Calculations on a neutral titanium-site vacancy in Ti2AlC (R-3m, no. 166) (supercell of 28 atoms) with DFT-r2SCAN yield an average outward relaxation of the first-neighbor shell around the defect of 0.091 angstrom and a largest displacement magnitude among host-lattice atoms of 0.092 angstrom.

Calculations on a neutral molybdenum-site vacancy in Zr3Nb2MoN6 (P-6m2, no. 187) (supercell of 48 atoms) with DFT-r2SCAN yield an average outward relaxation of the first-neighbor shell around the defect of 0.091 angstrom and a largest displacement magnitude among host-lattice atoms of 0.116 angstrom.

With DFT-r2SCAN, we obtain for a neutral gallium-on-chromium antisite (6-fold site) in Cr3GaC2 (P6_3/mmc, no. 194) (supercell of 48 atoms) an average outward relaxation of the first-neighbor shell around the defect of 0.067 angstrom and a largest displacement magnitude among host-lattice atoms of 0.128 angstrom.

Calculations on a neutral oxygen-site vacancy (site 1 of 4) in Al2TaNbO8 (C2, no. 5) (supercell of 24 atoms) with DFT-r2SCAN yield an average outward relaxation of the first-neighbor shell around the defect of -0.074 angstrom and a largest displacement magnitude among host-lattice atoms of 0.328 angstrom.